DFT results

[r2SCAN shifted to the HSE06 gap] SnGa2SrO6 (R-3, #148): refractive index at 589 nm (across c) = 1.82, refractive index at 589 nm (along c) = 1.76
[r2SCAN+rVV10 shifted to the HSE06 gap] K2Cr2AsSe6 (C2/m): refractive index at 589 nm (perpendicular to the ab plane) = 2.77, refractive index at 589 nm (along b) = 3.74, refractive index at 589 nm (along a) = 3.79
[r2SCAN shifted to the HSE06 gap] TcSrO4F (C2/m, #12): refractive index at 589 nm (along b) = 1.79, refractive index at 589 nm (at 3° from a) = 1.82, refractive index at 589 nm (nearly perpendicular to the ab plane) = 1.84
[r2SCAN+rVV10 shifted to the HSE06 gap] C11H14ClN3O2S (P-1, #2): refractive index at 589 nm (at 3° from b) = 1.55, refractive index at 589 nm (at 28° from a) = 1.91, refractive index at 589 nm (at 24° from c) = 2.06
[r2SCAN+U shifted to the HSE06 gap] layered CrLiO2: refractive index at 589 nm (across c) = 2.11, refractive index at 589 nm (along c) = 1.95
[r2SCAN+U shifted to the HSE06 gap] VCa2O4 (I-42d, #122): refractive index at 589 nm (across c) = 1.88, refractive index at 589 nm (along c) = 1.79
[r2SCAN shifted to the HSE06 gap] NbP2O7 (Pca21, #29): refractive index at 589 nm (along a) = 2.28, refractive index at 589 nm (along b) = 1.96, refractive index at 589 nm (along c) = 1.69
[r2SCAN shifted to the HSE06 gap] Sr7ZrN6 (Pbcn): refractive index at 589 nm (along a) = 2.63, refractive index at 589 nm (along b) = 2.62, refractive index at 589 nm (along c) = 2.60
[r2SCAN+rVV10 shifted to the HSE06 gap] C7H5MgNO5 (P21/c, #14): refractive index at 589 nm (along b) = 1.59, refractive index at 589 nm (at 12° from c) = 1.79, refractive index at 589 nm (at 19° from a) = 1.90
[r2SCAN shifted to the HSE06 gap] LiBaNpF8 (I-4): refractive index at 589 nm (across c) = 1.56, refractive index at 589 nm (along c) = 1.61
[r2SCAN+U shifted to the HSE06 gap] Eu3FeO6 (Cmc21): refractive index at 589 nm (along a) = 2.16, refractive index at 589 nm (along b) = 2.10, refractive index at 589 nm (along c) = 2.19
[r2SCAN shifted to the HSE06 gap] BiInPd2Zr2 (I-42d, #122): refractive index at 589 nm (across c) = 5.15, refractive index at 589 nm (along c) = 5.42